Computed values

[HISS+SOC] niobium molybdenum tin sulfide (NbMoSn2S8) in Pmm2, Ga at the Sn position (GaSn) (site 2 of 2), 1 in 4: N(E) within ~0.4 eV of E_F = 0.338 states/eV per atom
[MS1] Ce-Ni-Al compound CeNi2Al3 in P6/mmm, Sr at the Ce position (SrCe), 1 in 6 (remark: doubtful: the result may have an error that comes from the set-up or the analysis): N(E) within ~0.4 eV of E_F = 1.103 states/eV per atom
[OFR2] HfPd4In3 in I4/mmm, neutral Pd vacancy, 32-atom cell: N(E) within ~0.4 eV of E_F = 0.340 states/eV per atom
[HISS] Hf-Pt-Ga compound Hf2Pt9Ga in P4/mmm: N(E) within ~0.4 eV of E_F = 0.281 states/eV per atom